HSE run on Cu3AgAl4O8 (R-3m) finished: mixing enthalpy with respect to R3̄m CuAlO₂ and R3̄m AgAlO₂ = 11.99 meV atom⁻¹
r²SCAN run on CuAgAl₂O₄ (P2/m, No. 10) finished: mixing enthalpy with respect to R3̄m CuAlO₂ and R3̄m AgAlO₂ = 16.31 meV atom⁻¹